## the aqueous oxidation of the Si-H bond of Si(SiH3)(OH)2-H (a cluster model of silicon) by H2O2 with HCl, 3 further explicit waters, etchant at 1 mol/L, its parts already together, an alternative to the lowest path found, one-step oxidation
DLPNO-CCSD(T)/CBS//B3LYP-D4 plus ωB97M-V/SMD solvation results
remark: this method missed its lab check
Gibbs energy barrier at 25 °C (largest rise from the reactants or any minimum reached first): 110.3 kJ/mol

## beta-trisilicon tetranitride, C_Si–C_Si, μ_tot(q = -1) = 1 μB, μ_tot(q = -2) = 0 μB, q = -1 in a metastable atomic configuration
HISS results
remark: one charge is never the lowest (negative U); such barriers missed their lab check, and real ones can be far lower
Marcus capture barrier (hole capture at charge -2): 0.25 eV

## Si (elemental silicon), In_Si–In_Si, total magnetic moment 0 μB for q = 0 and 1 μB for q = -1
HISS results
remark: this method missed its lab check
transition level above valence band (0/-1): 0.94 eV
transition level below conduction band (0/-1): 0.48 eV

## Fe_4 cluster on 1L-MoTe₂
r²SCAN+rVV10 results
remark: this method missed its lab check; reactions weren't searched for, so a lower one may exist
energy of a form that breaks surface bonds, relative to the lowest intact form: -4.21 eV

## SiHI₂(ads) on CoSi₂(111) (Si-term., 6.3 CH₂CHCH₂/nm² preadsorbed), simulation cell of 1.12 nm² in the surface plane
RPBE//rev-vdW-DF2 results
remark: the same calculation in rev-vdW-DF2 missed its lab check on clean surfaces; the surface itself rearranges; only a state on top of the layer, and a chemisorbed one may have been missed; the search may have missed a lower arrangement of the layer
formation energy (against HI(g), SiH4(g) and H2(g)): 0.37 eV

## HfSiO4 (I41/amd), Al on Si's site
DD-RSH-CAM results
remark: the carriers may be the host's own; a charge may not be stable; this method missed its lab check
transition level above valence band (+1/0): 1.44 eV
transition level below conduction band (+1/0): 7.45 eV

## isolated Mg adatom on the bare InAs(110) surface
transition-state theory on HSE06//r²SCAN+rVV10 with r²SCAN+rVV10's prefactor results
remark: the same calculation in r2SCAN+rVV10 missed its lab check on barriers; the adatom is metastable, as it's lower once it enters or rearranges the surface
rate per path of hopping in the easiest direction (25 °C): 2.6 s⁻¹
rate per path of hopping in the easiest direction (100 °C): 780 s⁻¹
rate per path of hopping in the easiest direction (250 °C): 520000 s⁻¹
rate per path of hopping in the easiest direction (400 °C): 1.9e+07 s⁻¹

## amorphous indium gallium oxide with an atomic In:Ga ratio of 1:5, O atom (bonded to 3 Ga; to 1 In and 3 Ga without the defect; 2.89 Å from the defect) at an O vacancy (charge 0; the missing O was bonded to 3 Ga; nearest metals Ga at 1.5 Å, Ga at 1.6 Å, Ga at 2.1 Å, Ga at 3.3 Å and Ga at 3.4 Å)
r2SCAN results
remark: such values missed their lab check; a learned potential made the glass
quadrupole coupling C_Q of ¹⁷O: 2.97 MHz
field-gradient asymmetry η: 0.11

## cubic HfN (hafnium mononitride) (#225), vanadium diffusion via vacancies, substitutional on the Hf site, paired with V_Hf
PBEsol on r²SCAN geometries results
magnetic moment of V (at the transition state): 0 μB

## wurtzite AlN (P63mc), P on Al's site, net spin 0 μB at charge +2 and 1 μB at charge +1
HISS results
remark: one charge is never the lowest (negative U)
mass-weighted displacement ΔQ between the charge states (+2/+1): 1.92 amu^½ Å
largest displacement of an atom between the charge states (+2/+1): 0.25 Å

## clean In₀.₅Ga₀.₅As(110) surface, C atom (bonded to 3 H and C; one of 2 alike) of intact adsorbed acetylacetone (enol), coverage 0.69 × 10¹⁴ cm⁻²
r²SCAN on r²SCAN+rVV10 geometries results
remark: the alloy is an ordered stand-in
Bader charge of C (ground state): -0.08 e
range of the initial-state C 1s shifts over the like atoms (highest less lowest): 0.27 eV

## conversion of adsorbed C5H4Et and one O adatom into the adsorbates cyclo[C(CH₂CH₂)CHCHCHCH] and OH on Ir(100)
harmonic transition-state theory on r²SCAN+rVV10//rev-vdW-DF2 results
remark: the same calculation in rev-vdW-DF2 missed its lab check on barriers
log10 of the forward rate constant in s⁻¹ (200 °C, per site at unit coverages): 4.1
log10 of the forward rate constant in s⁻¹ (300 °C, per site at unit coverages): 5.4
log10 of the forward rate constant in s⁻¹ (400 °C, per site at unit coverages): 6.3
log10 of the backward rate constant in s⁻¹ (300 °C, per site at unit coverages): 0.9

## 4H-carborundum (#186), Be_Si–Mg_Si, h-site Si next to h-site Si, N↑ − N↓ equivalent to 2 μB with defect charge 0 and 1 μB with defect charge -1, not the ground-state form but a metastable one at charge -1
DD-r²SCAN results
remark: the spin is unsure; such values missed their lab check
emission width at 0 K (hole capture at charge -1): 0.35 eV

## hydroxylated β-Ga2O3(010), with 5.8 terminal OH and 5.8 bridging OH per nm², reaction O-H* + O-Ga(OH)2* → (O)2Ga(OH)* + H2O (condensation; following O-H* + GaMe3 → O-GaMe2* + CH4 and then O-GaMe2* + H2O → O-GaMe(OH)* + CH4 and then O-GaMe(OH)* + H2O → O-Ga(OH)2* + CH4; the grafted Ga is bonded to one O and one OH of the surface), 1.37 nm² cell
RPBE//r²SCAN+rVV10 results
remark: not checked against measurements; a higher saddle may lie on the way; may be largely strain
activation barrier: 0.46 eV
reverse barrier (from the adsorbed products): 0.04 eV

## TaBr adsorbed on Al-terminated Al3Ta(110) precovered with 2.9 I per nm², 1.4 nm² cell
rev-vdW-DF2 results
remark: an adsorbed state may be short-lived
net Bader charge on the adsorbate: -0.20 e
work function change on adsorption: 0.01 eV
highest harmonic wavenumber of the adsorbate: 168 cm-1

## the reaction CH3OH* → CH3O* + H* on Ru(0001) precovered with 5.9 CH3 per nm², 1.02 nm² cell
RPBE//rev-vdW-DF2 results
remark: any barrier to entering the layer is left out
energy of the transition state relative to the gas-phase reactant: 0.79 eV

## N vacancy near the interface of Si₃N₄ on the polar faces of GaN, 3.9 Å deep in GaN, interface 1, Ga-face (0001) GaN/Si₃N₄
TASK results
remark: one site in one model; the same calculation in HSE06 missed its lab check
transition level above valence band of GaN (+1/0): 2.37 eV
transition level above valence band of GaN (0/-1): 2.68 eV

## tetragonal MgZnSe₂ (#115), P_Mg, alloy with ordered site occupancies
HSE06 results
highest stable charge: 3 e
lowest stable charge: -1 e

## HfO₂ (polar orthorhombic Pca2₁) doped with Y on 12.5% of the cation sublattice and charge-balanced by vacancies on 3.12% of O sites, on a (001) polar-phase template at +2% epitaxial strain, in its own energetically favored orientation, one Hf₂₈Y₄O₆₂ quasirandom configuration
r²SCAN+rVV10 results
volume per cation site: 34.50 Å³
mean in-plane stress (positive if tensile): 5.1 GPa

## (101) surface of α-cristobalite SiO₂ with 4.9 Q³ silanols per nm², reaction O-H* + In(acac)3 → O-In(acac)2* + Hacac (first ligand exchange), periodic cell with a 1.63 nm² cross section
RPBE//r²SCAN+rVV10 results
remark: not checked against measurements
adsorption energy before reaction (negative if bound): 0.01 eV
reaction energy (from the separated reactants to the separated products): 0.48 eV
reaction energy (from the separated reactants to the separated products, at the best site found): 0.36 eV
reaction energy (from the separated reactants to the adsorbed products, before desorption): 0.90 eV
desorption energy of the gaseous product: -0.42 eV

## gaseous NiHF, name: fluorohydridonickel
binary-encounter-Bethe (BEB) theory on Hartree-Fock orbitals with an ωB97M-V threshold results
remark: not checked against measurements; its ionization threshold is unsure
electron-impact ionization rate coefficient (Maxwellian electrons, kT = 2 eV): 4.8e-17 m³/s

## amorphous gallium zinc oxide with an atomic Ga:Zn ratio of 1:2, Zn atom (neighbours O at 1.92, 1.96 and 2.00 Å; H at 1.65 Å; nearest metal Zn at 2.62 Å; 1.65 Å from the defect) at an O vacancy holding one H (charge +1; as H on metal; the missing O was bonded to 1 Ga and 3 Zn; nearest metals Zn at 1.8 Å, Zn at 1.9 Å, Zn at 2.8 Å, Ga at 3.0 Å and Zn at 3.2 Å)
LAK on r²SCAN geometries results
remark: such values missed their lab check; a learned potential made the glass; includes a lasting rearrangement of the glass
quadrupole coupling C_Q of ⁶⁷Zn: 13.3 MHz
field-gradient asymmetry η: 0.21

## otherwise clean Ge(001)-2×1, reaction GaCl2* → GaCl* + Cl* (decomposition of an adsorbed fragment; the group's Cl moves to a surface Ge atom that is two bonds from its site, and its Ga atom bonds to a surface Ge atom that is two bonds from its site) at the two atoms of one dimer (Ge-GaCl2 and Ge-Cl), 2.56 nm² cell
RPBE//r²SCAN+rVV10 results
remark: not checked against measurements
reaction energy (to the product, at the best site found): -0.17 eV

## hydroxylated monoclinic HfO2(001), with 7.6 bridging OH per nm², reaction O-H* + O-SiH3* → (O)2SiH2* + H2 (later ligand exchange; following O-H* + SiH3(NiPr2) → O-SiH3* + HNiPr2; the grafted Si is bonded to one O of the surface), 1.06 nm² cell
r²SCAN+rVV10 results
remark: may be largely strain
zero-point correction to the reaction energy (to the separated products): -0.21 eV

## reaction Ru(C6H6)(chd)* → Ru(chd)* + C6H6* on Al/Ru-terminated RuAl(110), chd: 1,3-cyclohexadiene
harmonic transition-state theory on r²SCAN+rVV10//rev-vdW-DF2 results
remark: the same calculation in rev-vdW-DF2 missed its lab check on barriers; the path may rise further; only an estimate, as no saddle converged; the slab's lower magnetic state isn't used
log10 of the forward rate constant in s⁻¹ (200 °C): -0.1
log10 of the forward rate constant in s⁻¹ (300 °C): 1.9
log10 of the forward rate constant in s⁻¹ (400 °C): 3.4
log10 of the backward rate constant in s⁻¹ (300 °C, per site at unit coverages): -19.0
log10 of the reaction probability per collision from the gas (300 °C): -4.6

## Ar solute at the Σ13 (431)/[1̄11] symmetrical tilt grain boundary of bcc Mo, 1 solute atom per 1.01 nm²
r2SCAN results
remark: not checked against measurements
free-surface segregation energy from a substitutional site in bulk Mo (negative if bound) (solute at its most stable site on either fracture surface): -8.58 eV

## Ga/Gd co-substituted wurtzite AlN with cation-site fractions of 4.17% Ga and 4.17% Gd, relaxed lattice parameters and positions (zero stress), one Al₄₄Ga₂Gd₂N₄₈ SQS, no configurational averaging
r2SCAN results
remark: the same calculation in r2SCAN+rVV10 missed its lab check
electromechanical coupling kt²: 6.4 %

## W-doped anatase TiO₂ (I41/amd) with 6.25% of the Ti sites substituted (1.8×10²¹ cm⁻³), periodic dopants in charge state q = 0, undoped lattice parameters from r2SCAN, w/o SOC
LAK on r²SCAN geometries results
remark: the same calculation in HSE06 missed its lab check
theoretical change in the band gap (undoped host with as many electrons in jellium): 0.173 eV
optical effective mass (undoped host with as many electrons in jellium): 1.53 m_e
unscreened plasma energy (undoped host with as many electrons in jellium): 1.82 eV

## V_O+H near the interface of the Al-doped HfO₂/SiO₂ stack on Si(001), 0.5 Å into the amorphous SiO2 from interface 2, the first interface of SiO2 with HfO2
TASK results
remark: one site in one model; shallow levels aren't counted; the passivant doesn't stay bonded at the defect; includes a wider rearrangement of the stack
stable charge with the Fermi level at the VBM of Si: 1 e
stable charge with the Fermi level at the CBM of Si: -1 e

## Ga-site vacancy close to the HfO₂/GaN(0001) interface, 4.2 Å into GaN from interface 2, N-face GaN (0001̄) / HfO₂, 4-fold N coordination
HSE06 results
remark: one site in one model; the defect moves or rebonds away from this site; this method missed its lab check
isotropic N-14 hyperfine coupling of the atom with the most spin (charge state +2): 54.7 MHz

## GaP (gallium(III) phosphide), Hfᵢ migration, path: the lowest for long-range travel, charge +4
PBEsol results
remark: not checked against measurements
migration barrier: 2.23 eV
migration volume (positive if pressure raises the barrier): 1.7 Å³
slope of the migration barrier with tensile biaxial strain in the (001) plane: -10 meV/%
slope of the migration barrier with tensile strain under uniaxial stress along [110] (minimum over orientations): -48 meV/%
slope of the migration barrier with tensile strain under uniaxial stress along [110] (maximum over orientations): 38 meV/%

## hexagonal TaB₂ (tantalum diboride) (#191), Auᵢ
PBEsol on r²SCAN geometries results
remark: not checked against measurements; it pushes an atom of B off its site
solution energy (against bulk Au): 8.94 eV